Calculated properties

At the GGA-PBEsol level, La4BiSbO4 in Cmmm shows a bulk modulus B of 67 GPa.

According to GGA-PBEsol, Y3Rh2Ag in P4/mmm has a bulk modulus B of 97 GPa.

According to SevenNet-0 (machine-learned potential), IrErSi3 in I4mm has a bulk modulus B of 129 GPa.

According to PET-OMat-S (machine-learned potential), ordered CdSnP1.5Sb0.5 in C2 has a bulk modulus B of 48 GPa.

According to GGA-PBEsol, Al7As4Sb3 in R3m has a bulk modulus B of 62 GPa.

At the GGA-PBEsol level, TiAg2Cl6 in R-3 shows a bulk modulus B of 18 GPa.

According to GGA-PBEsol, IrTiTa2 in Fm-3m has a bulk modulus B of 237 GPa.

At the GGA-PBEsol level, WRuTiN3 in P-6 shows a bulk modulus B of 341 GPa.

At the GGA-PBEsol level, Hg6CdSe7 in R3m shows a bulk modulus B of 52 GPa.

According to PET-MAD-S 1.6 (machine-learned potential), Cu3Sc2AlO6 in C2/m has a bulk modulus B of 154 GPa.

According to GGA-PBEsol, Cu3AlGa2O6 in C2/m has a bulk modulus B of 172 GPa.

At the MACE-MPA-0 (machine-learned potential) level, Pd8Mn in I4/mmm shows a bulk modulus B of 141 GPa.